First-principles data

| Formula | Space group | System | Method | Remark | Defect formation enthalpy ΔH$_{f}$ [eV] |
|---|---|---|---|---|---|
| HfZrAg | P4/nmm | neutral Zr vacancy, 24-atom cell, from the pure elements | MACE-MPA-0 (machine-learned potential) | doubtful: it relaxed to a cell whose proportions differ from the given one's by over 8% | 2.37 |
| HfTa2Nb2C5 | C2/m | neutral C vacancy (next to 1 Hf, 3 Nb and 2 Ta), 30-atom cell, from the pure elements | PET-OMat-S (machine-learned potential) | - | 0.26 |
| Ta2W3C5 | P-6m2 | neutral W vacancy (site 2 of 2), 40-atom cell, from the pure elements | PET-OMAD-S (machine-learned potential) | - | 6.01 |
| Hf$_{2}$ZrSn$_{2}$Se$_{10}$ | #2 | neutral Sn vacancy, 30 atoms per supercell, pure elements as reference | rVV10 | - | 2.90 |
| Sc$_{7}$Ge$_{2}$Te$_{2}$ | #44 | neutral Te vacancy (7-fold site), 33 atoms per supercell, pure elements as reference | PET-OMat-S (machine-learned potential) | - | 3.62 |
| Mg$_{5}$VO$_{6}$ | #12 | neutral F interstitial, 36 atoms per supercell, pure elements as reference | HSE06 | doubtful: it includes the strain energy of another functional's geometry | 0.68 |
| VNi2Al3 | P4/mmm | neutral N interstitial, 24-atom cell, from the pure elements | PBEsol | doubtful: two programs disagree under PBEsol | -1.96 |
| La$_{3}$CoGa$_{3}$Ge$_{2}$ | #157 | neutral interstitial Ga, 27 atoms per supercell, pure elements as reference | r2SCAN | - | 0.44 |